Within GGA-PBEsol, ordered In0.4Ga0.2Al0.4As [I-4m2] is found to have a volume of 25 Å3/atom. Within GGA-PBEsol, Ti4CoCu [P4/mmm] (+1% biaxial strain in the (110) plane, other dimensions held) is found to have an average nearest-neighbor distance of 2.620 Å, a minimum first-shell coordination distance d_min of Co of 2.552 Å and a d_max from Co to its first coordination shell of 2.569 Å. CoNi4Cu3 [Cmm2] was studied in MVS, where its N(E) within ~0.2 eV of E_F equals 1.083 states/eV per atom, its spin polarisation near the Fermi level equals -74.53 % and its max. atomic spin moment m_s equals 1.959 μ_B. CsK2F3 [P-3m1] was studied in vdW-DF-cx, where its volume equals 22 Å3/atom. InGa4P4Sb [Imm2] (-1% biaxial strain in the (001) plane) was studied in PET-MAD-S 1.6+D3(BJ) (machine-learned potential), where its volume equals 22 Å3/atom. CoNi2In [I-4m2] was studied in GGA-PBEsol, where its N(E) within ~0.2 eV of E_F equals 1.267 states/eV per atom, its average electron speed at the Fermi level equals 1.828 10⁵ m/s, its spin polarisation near the Fermi level equals -69.99 % and its max. atomic spin moment m_s equals 1.189 μ_B. Within GGA-PBEsol, ordered NaInS1.5Te0.5 [C2] is found to have a lowest q = 0 optical phonon frequency ν_opt (minus sign if imaginary) of 53.72 cm⁻¹, a direction-averaged optical dielectric constant of 5.204 and a n_avg (long-wavelength limit, mean over directions) of 2.281. Within revTPSS, AgRa2ReO6 [Fm-3m] is found to have a ΔH_f of -1.9 eV per atom. CrMo2Mn6Si3 [C2/m] was studied in SevenNet-l3i5 (machine-learned potential), where its volume equals 12 Å3/atom. Sb2Te3 (antimony telluride) [R-3m] (lattice parameters set to Pt2Te3 values) was studied in SCAN (remark: doubtful), where its N(E) within ~0.2 eV of E_F equals 0.374 states/eV per atom. NaPdAu3C6N6 [P312] was studied in GGA-PBEsol (remark: doubtful: the average over energy may be far from the value at the Fermi level itself, and can even change the other way), where its N(E) within ~0.4 eV of E_F equals 0.328 states/eV per atom. Within rev-vdW-DF2, Al2H2FBr3 [P3m1] is found to have a volume of 16 Å3/atom.